First-principles data

1. F-terminated MgO(111) (initial bridging fluorine coverage 13.1 nm⁻²) with 4.4 O per nm² exchanged for 2 F each, 0.92 nm² cell: r2SCAN+rVV10 (remark: a rebuilt layer, which a real surface needn't reach; from a provisional projection) mean ICOHP of the intact back bonds to F before the modification (lifted surface Mg bonded to 2 F of the added atoms) -1.32 eV, mean ICOHP of the intact back bonds to F after the modification (lifted surface Mg bonded to 2 F of the added atoms) -1.14 eV